Formula  Symmetry  Method  Result
La5ScAg6 intermetallic  Immm, no. 71  r²SCAN  resistivity times mean free path along worst axis 21.2 ×10⁻¹⁶ Ω m²
titanium nickel germanide (TiNiGe)  Pnma, no. 62  r²SCAN  resistivity times mean free path along worst axis 196 ×10⁻¹⁶ Ω m²
nickel phosphide (Ni5P2)  P6_3cm, no. 185  r²SCAN  resistivity times mean free path along worst axis 40.7 ×10⁻¹⁶ Ω m²
Mg2ZrPd3 intermetallic  P4/mmm, no. 123  r²SCAN  resistivity times mean free path along worst axis 18.5 ×10⁻¹⁶ Ω m²
Ti5V8 intermetallic  R-3m, no. 166  r²SCAN  resistivity times mean free path along worst axis 32.8 ×10⁻¹⁶ Ω m²; spin polarisation of current 1 %
Y2PtGeSi  C2/m, no. 12  r²SCAN  resistivity times mean free path along worst axis 32.3 ×10⁻¹⁶ Ω m²; spin polarisation of current 16 %
La5Ag5Zn2  C2/m  r²SCAN  resistivity times mean free path along worst axis 34.9 ×10⁻¹⁶ Ω m²
CaCo2Ga intermetallic  R-3m, no. 166  r²SCAN  resistivity times mean free path along worst axis 225 ×10⁻¹⁶ Ω m²
LaMg4Zn2 intermetallic  P4_2/mnm, no. 136  r²SCAN  resistivity times mean free path along worst axis 23.2 ×10⁻¹⁶ Ω m²
Pt2GaBi intermetallic  P2_1/m, no. 11  r²SCAN  resistivity times mean free path along worst axis 19.5 ×10⁻¹⁶ Ω m²
Y3RuRh2 intermetallic  P4/mmm, no. 123  r²SCAN  resistivity times mean free path along worst axis 14.8 ×10⁻¹⁶ Ω m²
CaNi intermetallic  R-3m, no. 166  r²SCAN+rVV10  resistivity times mean free path along worst axis 27.6 ×10⁻¹⁶ Ω m²; spin polarisation of current -20 %
VPd6Zn5 intermetallic  Cmmm, no. 65  r²SCAN  resistivity times mean free path along worst axis 32.4 ×10⁻¹⁶ Ω m²
GdY2Pd3In3  Amm2  r²SCAN  resistivity times mean free path along worst axis 26.4 ×10⁻¹⁶ Ω m²; spin polarisation of current 1 %
ScMn6Ga6 intermetallic  Imm2, no. 44  r²SCAN  resistivity times mean free path along worst axis 53.6 ×10⁻¹⁶ Ω m²
MgIr2Sn  P4/mmm  r²SCAN  resistivity times mean free path along worst axis 32.8 ×10⁻¹⁶ Ω m²